DFT results

## Ta3Ti2Ru7 (P-3m1)
DFT (PBEsol) results
remark: doubtful: the cell and its end members may not have kept one structure
enthalpy of mixing ΔH_mix from the P-3m1 end members Ti5Ru7 and Ta5Ru7: 18.95 meV per atom

## Ta2Ti3Ru7 (P3m1)
DFT (PBEsol) results
remark: doubtful: the cell and its end members may not have kept one structure
enthalpy of mixing ΔH_mix from the P-3m1 end members Ti5Ru7 and Ta5Ru7: -10.85 meV per atom